{"compound": "tetragonal Pb2ZrHfBa4O12", "space_group": "I4/mmm", "method": "PBEsol", "formation energy from the elements [eV/atom]": -2.58}
{"compound": "trigonal HfSTe", "space_group": "P3m1", "system": "two-dimensional (2D) nanosheet, 1-layer-thick film", "method": "PBE+D3(BJ)", "formation energy from the elements [eV/atom]": -1.13}
{"compound": "monoclinic SnGeSi2O8", "space_group": "Pm", "method": "r²SCAN", "formation energy from the elements [eV/atom]": -2.30}
{"compound": "Pt3In2", "space_group": "P63/mmc", "method": "PBE", "remark": "doubtful: it includes the strain energy of another functional's geometry", "formation energy from the elements [eV/atom]": -0.43}
{"compound": "orthorhombic Sn2GeSiO8", "space_group": "Imm2", "method": "r²SCAN", "formation energy from the elements [eV/atom]": -2.05}
{"compound": "hexagonal Al2H3P3O9", "space_group": "P63/m", "method": "PBE", "formation energy from the elements [eV/atom]": -2.03}
{"compound": "tetragonal Zr2HfN3", "space_group": "I4/mmm", "method": "PBEsol", "formation energy from the elements [eV/atom]": -1.97}
{"compound": "hexagonal Mo3WS8", "space_group": "P-6m2", "method": "rVV10", "remark": "doubtful: it includes the strain energy of another functional's geometry", "formation energy from the elements [eV/atom]": -0.92}